gas-phase dissociation Se(OH)(OEt)⁻ → Se(OH)⁻ + OEt by ωB97M-V//ωB97X-D3(BJ) (remark: not checked against measurements; a structure keeps a stray imaginary mode) => E_diss at 0 K 1.35 eV
dissociation of GeH(CF3)⁺ into GeH and CF3⁺ in the gas phase by ωB97M-V//ωB97X-D3(BJ) (remark: not checked against measurements) => E_diss at 0 K 2.22 eV
gas-phase process SiCl2(PH3)⁻ → SiCl2⁻ + PH3 (parent anion made up of loosely bound fragments) by ωB97M-V//ωB97X-D3(BJ) (remark: not checked against measurements) => E_diss at 0 K 0.16 eV
gas-phase release of a singly charged chlorine cation from CrOCl2⁺ to form CrOCl by ωB97M-V//ωB97X-D3(BJ) (remark: not checked against measurements) => E_diss at 0 K 5.82 eV